Calculated properties

Task: estimate the DFT-r2SCAN result for tetragonal CuMgPdF₆ (space group #102).
Answer: electron eff. mass (ab plane) 3.2 m0

Task: estimate the DFT-r2SCAN result for Sc5Mg2Pt2Ag (space group P4/mbm).
Answer: Sc–Pt nearest-neighbor distance 2.64 Å, Sc–Ag nearest-neighbor distance 2.94 Å and Mg–Pt nearest-neighbor distance 3.07 Å

Q: What does r2SCAN shifted to the HSE06 gap give for monoclinic NaRuF₅ (space group #15)?
A: The real part of the refractive index for E ∥ b at 589 nm is 1.60, the refractive index at 589 nm nearly parallel to a* is 1.65 and the n(589 nm) at 4° from c is 1.74.

Q: What does r2SCAN+rVV10 give for monoclinic C₇H₁₃N₃O₃ (space group #4)?
A: The shear modulus is 6.8 GPa, the elastic modulus (E) is 17.8 GPa, the transverse contraction ratio is 0.30, the mass per unit volume is 1.43 g cm⁻³, the bulk modulus of elasticity is 14.1 GPa and the elastic anisotropy (universal index) is 3.4.

Task: estimate the DFT-r2SCAN result for Sr2Ni3PdSb4 (space group P-4m2).
Answer: spectral position of the reflectivity minimum 480 nm and dip reflectance 31 %

Task: estimate the DFT-r2SCAN result for orthorhombic HfMoN₂ (space group #62).
Answer: computed electronic band gap E_g with SOC included 0.00 eV

Q: What does DFT-r2SCAN give for Ca2HfZrN4 (space group P2/m)?
A: The bulk modulus divided by modulus of rigidity is 1.30, the longitudinal wave velocity is 7.50 km/s, the transverse speed of sound is 4.62 km/s, the average sound velocity is 5.10 km/s, the T_D is 644 K and the κ_L,min is 1.7 W/(m·K).

Task: estimate the DFT-HSE06 result for Mg2ZnN2 (space group C2/m).
Answer: computed E_gap 1.71 eV

Task: estimate the DFT-r2SCAN result for monoclinic dichromium nitride (space group #14).
Answer: maximum spin moment within an atomic sphere 2.11 μB

Task: estimate the r2SCAN+U result for rhombohedral K₃Ce₃PuO₈ (space group #166).
Answer: heat of formation -3.08 eV atom⁻¹

Q: What does DFT-r2SCAN give for orthorhombic Zr₂Ir₂Zn (space group #71)?
A: The elastic stiffness C44 is 21.5 GPa, the elastic stiffness C55 is 30.0 GPa and the elastic stiffness C66 is 51.8 GPa.

Q: What does DFT-r2SCAN give for monoclinic TaNb₃N (space group #10)?
A: The heat of formation is -0.59 eV atom⁻¹.